First-principles data

Task: estimate the HISS result for Be at the Si position (Be_Si) in 4H-carborundum (at a hexagonal (h) Si lattice site, total spin moment 1 μB in the -1 charge state and 0 μB in the -2 charge state) (remark: such barriers missed their lab check, and real ones can be far lower).
Answer: classical capture barrier from the configuration-coordinate curves (electron capture at charge -1) 0.60 eV, Marcus capture barrier (electron capture at charge -1) 0.59 eV and Marcus capture barrier (hole capture at charge -2) 0.14 eV

Task: estimate the HSE result for Ru at an interstitial site (Ruᵢ) in corundum (aluminium oxide) (M_tot = 2 μ_B at q = +4, M_tot = 1 μ_B at q = +3) (remark: the same atoms are lower as another defect; it has rearranged away from the named sites; an unsure charge correction; such barriers missed their lab check, and real ones can be far lower).
Answer: classical capture barrier from the configuration-coordinate curves (hole capture at charge +3) 0.00 eV and Marcus capture barrier (hole capture at charge +3) 0.00 eV

Task: estimate the DD-r²SCAN result for the vacancy–F complex (Va_Ga–F_N) in GaN (gallium mononitride) (M_tot = 1 μ_B at q = 0, M_tot = 0 μ_B at q = -1) (remark: from an extrapolated curve; such barriers missed their lab check, and real ones can be far lower).
Answer: classical capture barrier from the configuration-coordinate curves (hole capture at charge -1) 0.83 eV

Task: estimate the HSE result for the H–C complex (Hᵢ–C_O) in monoclinic hafnium dioxide [P2₁/c] (O site with Hf coordination number 3 and average bond distance 2.08 Å, supercell moment 1 μB for charge +2, 0 μB for charge +1) (remark: it has rearranged away from the named sites; one charge is never the lowest (negative U); such barriers missed their lab check, and real ones can be far lower).
Answer: classical capture barrier from the configuration-coordinate curves (electron capture at charge +2) 1.27 eV and Marcus capture barrier (electron capture at charge +2) 0.99 eV